First-principles data

AcIClF (No. 160) by r2SCAN+rVV10 => m* of holes parallel to the (001) plane 1.2 mₑ, m$_{h}$* (∥ c) 43 mₑ
BiDy$_{3}$Tl$_{4}$S$_{8}$ (No. 166) by r2SCAN+rVV10 => volume per atom 25.9 Å³/atom